Calculated properties

rev-vdW-DF2//r2SCAN+rVV10 predicts that the reaction WF6 → WF5* + F* at a full inhibitor layer of bis(dimethylamino)dimethylsilane (bound by SiMe2(NMe2)2 + H* → SiC4H12N* + C2H7N; 2.1 per nm²), less one molecule per cell, on amorphous SiO2 with 4.1 OH/nm² (A = 1.45 nm² per cell) (remark: not checked against measurements; one patch of a glass that a learned potential made; the reference layer relaxed to a lower form; the slab has a lower form) has a transition-state energy (relative to the separated reactants) of 1.54 eV, an activation barrier (from the adsorbed state) of 1.86 eV and a shift of the transition-state energy by the inhibitor (inhibited less uninhibited surface, each at its best site) of 1.00 eV.